WNCl3 (space group P42nm) by rev-vdW-DF2 => density ρ 4.47 g/cm^3, formation energy with respect to competing phases 102 meV/atom
Ge1 Mn1 Se4 Tl2 (space group I-42m) by r2SCAN+rVV10 => density ρ 6.74 g/cm^3, formation energy with respect to competing phases -11 meV/atom, cohesive energy 3.45 eV per atom
PdCl3 (palladium chloride) (space group P3112) by r2SCAN+rVV10 => density ρ 4.00 g/cm^3, formation energy with respect to competing phases -39 meV/atom, cohesive energy 2.76 eV per atom
Zr2Fe3Si4 (zirconium iron silicide) (space group Cmce), spin-restricted by DFT (r2SCAN) => density ρ 6.35 g/cm^3, cohesive energy 5.38 eV per atom, total DOS at the Fermi energy 0.802 per eV per atom
Cs2Li2CrSe4 (cesium lithium chromium selenide) (space group Ibam) by r2SCAN+rVV10 => density ρ 4.24 g/cm^3, formation energy with respect to competing phases 16 meV/atom, cohesive energy 3.36 eV per atom
Br2 N1 Zr2 (space group R-3m) by r2SCAN+rVV10 => density ρ 6.02 g/cm^3, cohesive energy 5.64 eV per atom, total DOS at the Fermi energy 0.26 per eV per atom
Li2MnSnS4 (space group Pc) by DFT (r2SCAN) => density ρ 2.96 g/cm^3, formation energy with respect to competing phases -15 meV/atom, cohesive energy 3.77 eV per atom [experimental value: density 2.981 g/cm³ (β, monoclinic, calculated from X-ray cell)]
Li2PtF6 (space group P-31m) by r2SCAN+rVV10 => density ρ 5.28 g/cm^3, formation energy with respect to competing phases 65 meV/atom, cohesive energy 3.94 eV per atom [experimental value: Li2PtF6 (Na2SnF6 type, P21/c): density 5.33 g/cm³ (direct density measurement)]
Al1 B1 Ba1 O4 (space group Pnma) by DFT (r2SCAN) => density ρ 4.78 g/cm^3, formation energy with respect to competing phases 60 meV/atom, cohesive energy 6.37 eV per atom
Li-Pd-Sn compound Li2Pd2Sn (space group R3m) by DFT (r2SCAN) => density ρ 7.45 g/cm^3, formation energy with respect to competing phases 20 meV/atom, cohesive energy 3.49 eV per atom, total DOS at the Fermi energy 0.31 per eV per atom
LiAuF4 (lithium gold fluoride) (space group C2/c) by DFT (r2SCAN) => density ρ 5.80 g/cm^3, cohesive energy 3.32 eV per atom
Pu1 Si2 Te2 Zr2 (space group I4/mmm) by DFT (PBE) => density ρ 7.98 g/cm^3, formation energy with respect to competing phases 176 meV/atom, cohesive energy 5.04 eV per atom, total DOS at the Fermi energy 0.92 per eV per atom